Computed values

compound, symmetry, case, functional, shortest hydrogen-boron distance [Å], distance from H to the nearest ideal B lattice site (vacant) [Å]
hexagonal HfB2, "P6/mmm, hexagonal", "bound H–vacancy pair, with the vacancy on the B site,, H adjacent to 1 B", DFT-r2SCAN, 1.26, 0.66